{"formula": "fluorinated monoclinic HfO2(-111), with 18.3 F per nm²", "case": "F atom (bonded to W; F-W 1.82 Å) of intact adsorbed WF6, coverage 0.76 per nm²", "xc": "PBEsol ΔSCF on r²SCAN+rVV10 geometries", "remark": "its lab check passed, but had no case like this; the surface is metastable, as it has a lower form; a bond of the surface opens; less sure, as electrons probably drifted into a level that the hole pulls down", "binding energy E_b of the fluorine 1s level with respect to the vacuum level of the surface without adsorbates (calibrated to one measured line) [eV]": 693.71}